First-principles data

| Formula | Space group | Case | Method | Remark | Electron affinity χ [eV] |
|---|---|---|---|---|---|
| ordered Sn₀.₅Si₀.₅O₂(010) surface | Cmmm | d_slab = 12.9 Å | HSE | - | 5.30 |
| ZrSSe | - | 2D form | GGA-PBEsol | doubtful | 5.18 |